Simulation summary

amorphous SiO2 surface with 4.1 fluorine atoms per square nanometer, etch step (*O)2SiF2 + HF(g) + NH3(g) → (*O)SiF3 + *OH + NH3(g) (HF breaking the Si-O back bond, with NH3 as the proton's relay), fourfold-coordinated Si, initially 1.56/1.58 Å from its F neighbors and 1.60/1.61 Å from its O neighbors, 1.61 Å bond dissociates, 1.45 nm² simulation cell / HSE06-D3(BJ)//r2SCAN+rVV10 (remark: one edge is a state of the slab's back; one patch of a glass that a learned potential made; one site of one small amorphous model; the surface is metastable, as it has a lower form) / calculated HOMO–LUMO gap of the thin slab before the step, including surface states 7.63 eV / highest occupied level of the slab relative to the vacuum level before reaction -9.82 eV / LUMO level of the slab before the etch step (E_vac = 0) -2.19 eV / calculated E_LUMO − E_HOMO of the reacted thin slab (surface states counted, any gas product removed) 7.63 eV / E_HOMO of the reacted slab (E_vac = 0, any gas product removed) -9.73 eV / E_LUMO − E_vac of the slab (after the step, any gaseous product desorbed) -2.09 eV
gas-phase reaction AlCl(OiPr)2 → AlCl(OiPr) + OiPr / ωB97M(2)//PBE0-D3(BJ) (remark: not checked against measurements) / BDE at 298 K 480.1 kJ mol⁻¹